{"compound": "Zr2Co12B7", "space_group": "No. 174", "method": "DFT-r2SCAN", "DOS at E_F [per eV per atom]": 0.43}
{"compound": "ThRuHg", "space_group": "Cmcm", "method": "DFT-r2SCAN", "DOS at E_F [per eV per atom]": 0.45}